Simulation summary

La2NiCuGe4 (space group Amm2) by mBEEF => electronic density of states near the Fermi level (within about 0.2 eV) 0.329 states/eV per atom
trigonal Mn2Ir3Ge (space group P-3m1), at a pressure of 6 GPa by GGA-PBEsol => bulk modulus 274 GPa
Ta4Rh (space group I4/m) by HSE => volume per atom 17.1 Å³/atom
trigonal ordered In0.125Ga0.375Al0.5N (space group P3m1), at a pressure of 6 GPa by HSE => calculated band gap 2.69 eV
monoclinic InAl4BP6 (space group Cm) by r²SCAN => heat of formation -0.47 eV/atom
tetragonal Y2Pd12BiP (space group I4/mmm) by r²SCAN => volume per atom 16.8 Å³/atom
tetragonal NaSbS2 (space group P4/mmm) by r²SCAN => heat of formation -0.68 eV/atom
tetragonal TiMnPtZn (space group I-4m2) by GGA-PBEsol => electronic density of states near the Fermi level (within about 0.4 eV) 0.961 states/eV per atom, highest Γ-point phonon frequency of the simulation cell 261.9 1/cm, largest local spin magnetic moment μ_spin 2.653 μB
hexagonal ScMn6Sn4Ge2 (space group P6/mmm) by GGA-PBE => largest local spin magnetic moment μ_spin 2.270 μB
hexagonal AlB2 (space group P6/mmm), under uniaxial strain of +2% in the [11-20] direction by r2SCAN+rVV10 => electronic density of states near the Fermi level (within about 0.2 eV) 0.116 states/eV per atom, strain energy E_s 6.194 meV per atom, uniaxial stress (tension positive) 11.38 GPa
Pd5Hg (space group P4/mmm) by r²SCAN => volume per atom 15.9 Å³/atom
Sc2Pd11AuIn2 (space group I4/mmm) by PET-OMat-S (machine-learned potential) => volume per atom 16.4 Å³/atom
cubic Cd2Pb (space group Fm-3m) by LDA => electronic density of states near the Fermi level (within about 0.2 eV) 0.314 states/eV per atom, mean magnitude of the group velocity on the Fermi surface 10.03 10⁵ m/s, C11 40.88 GPa, C12 47.14 GPa, C44 -3.59 GPa
trigonal ScAl6GaP8 (space group P3m1) by WC => electron band mass 2.49 m0
CeNiAlGa3 (space group Cmcm) by GGA-PBEsol => density 7.119 g/cm3, ⟨d_NN⟩ 2.528 Å, lattice parameter a 4.086 Å, lattice parameter b 15.40 Å, c lattice constant 6.451 Å, first-shell ⟨d⟩ at the Ga site 2.803 Å
α-Al4SiC4 by r2SCAN-L => electron band mass 0.34 m0